First-principles data

Compound	Case	Method	Remark	¹⁷O NMR quadrupolar coupling parameter C_Q [MHz]	Asymmetry parameter η of the electric field gradient tensor
amorphous InGaO_x (In/Ga = 1/2)	O atom (bonded to 3 Ga at 1.87 to 1.90 Å), quenched sample no. 6, free of defects	DFT-r2SCAN	such values missed their lab check; a learned potential made the glass	6.90	0.22